Sn3Si4Ge7 (R3m), R3m order with 14% unlike pairs by AM05 → total energy with respect to the R3m configuration with 29% unlike-atom pairs -0.183 meV/atom
Pb3CdSnTe5 (R3m), R3m order with 7% unlike pairs by PET-MAD-S 1.6 (machine-learned potential) → total energy with respect to the R3m configuration with 29% unlike-atom pairs 2.131 meV/atom
SnPb<sub>3</sub>MgTe<sub>5</sub> (R3m, no. 160), R3m site ordering, fraction of unlike pairs = 21% by HSE06 hybrid DFT (remark: doubtful: it includes the strain energy of another functional's geometry) → total energy with respect to the R3m configuration with 29% unlike-atom pairs -1.651 meV/atom
In<sub>7</sub>P<sub>4</sub>As<sub>3</sub> (R3m, no. 160), R3m site ordering, fraction of unlike pairs = 14% by MS0 → total energy with respect to the R3m configuration with 29% unlike-atom pairs -0.454 meV/atom
Zn<sub>3</sub>Hg<sub>4</sub>Te<sub>7</sub> (R3m, no. 160), R3m site ordering, fraction of unlike pairs = 14% by Stillinger-Weber (force field) → total energy with respect to the R3m configuration with 29% unlike-atom pairs 0.046 meV/atom